Calculated properties

| formula | space group | system | theory | result |
|---|---|---|---|---|
| Li2TaNbO6 | R3, no. 146 | shear strain of +2.25% between the [11-20] and [0001] directions | HSE06@PBE | calculated bandgap energy 5.4 eV |
| rutile cobalt fluoride | - | shear strain of +4.5% between the [100] and [001] directions | PBEsol | ⟨dNN⟩ 1.977 Å; shortest bond length from Co to its first coordination sphere 1.977 Å; longest Co bond length in the first coordination shell 2.063 Å |